a photodiode's simulation (drift-diffusion, with HSE06's gap and AMSET on r²SCAN's bands) predicts that pseudowollastonite-type SrGeO3 [C2/c] has a bandwidth-efficiency product (BEP) of 0.00 GHz and a quantum efficiency η at λ = 266 nm of 0.00 %.